Calculated properties

NiCoHfSi3 (R3m), Au_Ni center, 1 in 4 / AM05 (remark: doubtful: it includes the strain energy of another functional's geometry) / energy of substitution 0.84 eV
YMnCo4 (F-43m), Cd substituting for Mn, 1 in 4 / MACE-MPA-0 (machine-learned potential) / energy of substitution 0.04 eV